## CdHg3Zn2Te6 [P3m1]
DFT (PBEsol) results
polycrystalline shear modulus in the Voigt-Reuss-Hill approximation: 15.66 GPa
Hill Young's modulus EH: 41.94 GPa
elastic stiffness c11: 63.92 GPa
elastic stiffness c12: 34.80 GPa
elastic stiffness c13: 28.90 GPa
elastic stiffness c33: 77.20 GPa

## Ba2SrPbSe4 [P2/m]
DFT (LDA) results
polycrystalline shear modulus in the Voigt-Reuss-Hill approximation: 26.58 GPa
Hill Young's modulus EH: 67.61 GPa
Poisson's ratio (Voigt–Reuss–Hill average): 0.272
longitudinal sound speed in the polycrystalline material: 3.806 km/s
transverse acoustic velocity vT in polycrystalline form: 2.131 km/s